{"formula": "4H-SiC", "sg": "P63mc", "case": "interstitial C next to interstitial O, 4H polytype, charge +1, spin 1/2, about Cs symmetry", "xc": "DD-PBE0 on HSE06 geometries", "net spin on all the C atoms [electrons]": 0.77, "net spin on all the O atoms [electrons]": 0.01, "net spin on all the Si atoms [electrons]": 0.23}